How well do first-principles methods describe Ba4Sb2SiSe11 (Cmc21)?

Band gap: calculated: r2SCAN+rVV10 1.22 eV; hybrid DFT (HSE06) 1.72 eV | lab: 1.43 eV (orthorhombic)